[PBEsol+DMFT] trigonal SrRh2S6 in P-31m, no. 162: calculated band gap = 0.00 eV
[MACE-MPA-0 (machine-learned potential)] rhombohedral SnBi2PbO6 in R3, no. 146: atomic volume = 16.7 Å3/atom
[DFT (r2SCAN)] trigonal Zn2SnTe3 in P-3m1, no. 164: C33 = 91.44 GPa, C44 = 28.04 GPa, polycrystalline Poisson's ratio ν (Hill average) = 0.290, isotropic aggregate VP = 3.682 km s⁻¹, transverse elastic wave velocity in the polycrystal = 2.003 km s⁻¹, Debye temperature ΘD from the average sound velocity = 224.6 K
[DFT (PBEsol)] cubic tricesium hexafluoroaluminate in Fm-3m, no. 225: E_f = -3.17 eV/atom